Calculated properties

monoclinic LaGaSe₂ (#6) was studied in r2SCAN+rVV10, where its lattice thermal conductivity κ_a at room temperature from r2SCAN BTE calculations equals 3.47 W/mK, its κ_L along b at room temperature (r2SCAN, phonon BTE) equals 3.42 W/mK, its κ_L,c(300 K) from DFT (r2SCAN) + phonon BTE equals 3.96 W/mK, its thermal-conductivity-weighted median phonon mean free path at room temperature from r2SCAN BTE calculations equals 27.9 nm, its average LTC at room temperature excluding isotope scattering, from r2SCAN Boltzmann transport calculations equals 3.60 W/mK and its four-phonon contribution to the total scattering rate of heat-carrying phonons at room temperature (BTE, r2SCAN) equals 5.8 %.